CuIn8 [#139], 2 GPa / SCAN+rVV10 / calculated band-gap energy: 0.00 eV
MgHfZn [#129] / GGA-PBEsol / calculated band-gap energy: 0.00 eV
Mn2GeSe4 [I-42m], -2.4% uniaxial strain along [001] / HSE12s / calculated band-gap energy: 2.13 eV
Cr3C2 [Cmcm], +2.4% uniaxial strain along [010] / DFT-LDA / calculated band-gap energy: 0.00 eV; vs experiment: unstrained Cr3C2 (Pnma): band gap = 0 eV (metallic, no gap)